First-principles data

θ-aluminum oxide (#12), N_O, on O bonded to 3 Al at 1.83 Å on average, magnetization 1 μB per cell at charge +2 and 0 μB per cell at charge +1, not the lowest-energy form at charge +1 by DD-r2SCAN + one-dimensional multiphonon theory with HSE06 coupling (remark: the repulsion is overstated; such values missed their lab check badly, and real capture can be far faster) → hole capture cross-section σp at 300 K via direct multiphonon emission, defect charge q = +1 before capture 3.1e-23 cm²
InP (indium phosphide), Pt_In, spin magnetic moments of 3 and 2 μB in charge states 0 and -1, respectively by DD-r2SCAN + one-dimensional multiphonon theory with HSE06 coupling (remark: the spin is unsure; from an extrapolated curve; such values missed their lab check badly, and real capture can be far faster) → σn (direct multiphonon, 300 K, q = 0) 3.6e-20 cm²
tetragonal STO, Pt_Ti, spin magnetic moments of 0 and 1 μB in charge states 0 and -1, respectively by DD-r2SCAN + one-dimensional multiphonon theory with HSE06 coupling (remark: depends on the cell's size; may include a distortion of the host itself; from an extrapolated curve; such values missed their lab check badly, and real capture can be far faster) → σn (direct multiphonon, 300 K, q = 0) 5.6e-19 cm²
Si (silicon), As_Si-Pt_Si associate, spin magnetic moments of 1 and 2 μB in charge states 0 and -1, respectively by r2SCAN + one-dimensional multiphonon theory with HSE06 coupling (remark: the spin is unsure; one charge would lose its carrier to a band; such values missed their lab check badly, and real capture can be far faster) → σn (direct multiphonon, 300 K, q = 0) 1.2e-16 cm²
α-quartz GeO2 (P3121), B on Ge's site, net spin 2 μB at charge +1 and 1 μB at charge 0, in a metastable form at charge +1 by r2SCAN + one-dimensional multiphonon theory with HSE06 coupling (remark: the same atoms are lower as another defect; one charge would lose its carrier to a band; depends on the cell's size; from an extrapolated curve; such values missed their lab check badly, and real capture can be far faster) → hole capture cross-section σp at 300 K via direct multiphonon emission, defect charge q = 0 before capture 5.7e-18 cm²
o-hafnia (#29), W_Hf, spin magnetic moments of 2 and 1 μB in charge states -2 and -3, respectively by HISS + one-dimensional multiphonon theory with HSE06 coupling (remark: one charge is never the lowest (negative U); depends on where the coupling is taken; such values missed their lab check badly, and real capture can be far faster) → σn (direct multiphonon, 300 K, q = -2) 1.5e-18 cm²
GaN (gallium nitride), Si_Ga-H_i associate, spin magnetic moments of 1 and 0 μB in charge states +1 and 0, respectively by HSE06 + one-dimensional multiphonon theory (remark: one charge is never the lowest (negative U); the pair isn't bound at some charges; from an extrapolated curve; such values missed their lab check badly, and real capture can be far faster) → hole capture cross-section σp at 300 K via direct multiphonon emission, defect charge q = 0 before capture 3.5e-15 cm², hole capture cross-section σp at 150 K via direct multiphonon emission, defect charge q = 0 before capture 4.9e-15 cm², hole capture cross-section σp at 450 K via direct multiphonon emission, defect charge q = 0 before capture 2.9e-15 cm², direct multiphonon rate coefficient for hole capture at T = 300 K into the defect with initial charge q = 0 3.5e-08 cm³/s, thermal activation energy of σp near 300 K, hole capture by the defect in charge state 0 -0.01 eV